Calculated properties

We ran PET-OMat-S (machine-learned potential) on Cu4Sn3Pb5 in P-43m and found that its shear sound speed (polycrystalline) is 1.339 km s⁻¹ and its Debye characteristic temperature from elastic data is 154.2 K.